Computed values

Within PET-MAD-S 1.6 (machine-learned potential), TiNbMoCu in F-43m (+0.5% biaxial strain in the (001) plane) is found to have a strain energy of 0.439 meV/atom and a half-trace of the in-plane stress tensor (compression negative) of 0.827 GPa.
Within DFT-PBEsol, ZrNbMoN3 in P-3m1 (remark: without LO-TO splitting) is found to have a highest optical phonon frequency at Γ of 658 1/cm.
Zn2BeS2Te in P3m1 was studied in M06-HF, where its theoretical minimum direct band gap equals 6.576 eV.
EuC2 in I4/mmm (+3% biaxial strain in the (001) plane) was studied in hybrid DFT (HSE06), where its minimum optical phonon frequency ω_min at the Γ point (imaginary modes negative) equals 141.1 1/cm.
Ta2AgLiS6 in R3 was studied in mTASK, where its hole conductivity effective mass (directional harmonic mean) equals 1.042 m0.
GaNiCo2 in F-43m was studied in DFT (r2SCAN), where its heat of formation equals -0.12 eV/atom.
Within DFT-PBEsol, Lu2S in P6_3mc is found to have an intrinsic resistivity at 300 K of 108.4 uOhm cm.
InLuY2Mg2 in P-3m1 (+0.75% biaxial strain in the (0001) plane) was studied in PET-OMAD-S (machine-learned potential), where its strain energy equals 1.105 meV/atom and its half-trace of the in-plane stress tensor (compression negative) equals 0.916 GPa.
Al4CuIr2Ag in P4mm was studied in DFT-PBEsol, where its minimum optical phonon frequency ω_min at the Γ point (imaginary modes negative) equals 56.71 1/cm, its phonon-limited in-plane resistivity ρ_ab at 300 K equals 16.93 uOhm cm, its phonon resistivity ρ_ph parallel to c at T = 300 K equals 11.31 uOhm cm, its electron-phonon coupling parameter equals 0.301 and its electron mean free path at 300 K equals 14.84 nm.
Within DFT-PBEsol, chalcopyrite MgGeP2 (remark: without LO-TO splitting) is found to have a highest optical phonon frequency at Γ of 381 1/cm.
Within r2SCAN+D3(BJ)-ATM, TaScO4 in I4_1/a is found to have a static ε_r of 47.5.
Ga2MnSe4 in I-4 (-3.6% biaxial strain in the (001) plane) was studied in mBJ, where its total magnetic moment per atom equals 0.71 μ_B/atom.